First-principles data

- orthorhombic Ir2Y3Si2 in Pbcm: r2SCAN mean Bader charge on yttrium atoms 1.64 e, mean Bader charge on iridium atoms -2.07 e, mean Bader charge on silicon atoms -0.39 e
- Ca2SbBr in C2/c: r²SCAN+rVV10 occupation n_5s per Sb atom 1.8, centre of gravity of the occupied Sb 5s states with respect to the top of the valence band -8.16 eV, occupation n_5p per Sb atom 5.0, centre of gravity of the occupied Sb 5p states with respect to the top of the valence band -1.17 eV, occupation n_4p per Br atom 5.7, centre of gravity of the occupied Br 4p states with respect to the top of the valence band -4.88 eV
- orthorhombic ZnY2Se in Cmcm: r2SCAN maximum ρλ over the transport axes 25.9 ×10⁻¹⁶ Ω m²
- DyErCu2O2Se2 in P4mm: r²SCAN shifted to the HSE06 gap ordinary-ray index of refraction at a wavelength of 589 nm 2.82, nc(589 nm) 2.68